Task: estimate the HSE06 result for interstitial O near the a-Al₂O₃/a-InGaZn₄O₇ interface (depth 6.7 Å in amorphous InGaZn₄O₇ measured from interface 1, 2 O bonds in the +2 charge state, 1 Ga + 1 In + 2 Zn bonds in the -2 charge state) (remark: one site in one model; shallow levels aren't counted).
Answer: stable charge state q at E_F = E_V (amorphous InGaZn₄O₇) 2 e and charge state of lowest formation energy at the conduction band minimum of amorphous InGaZn₄O₇ -2 e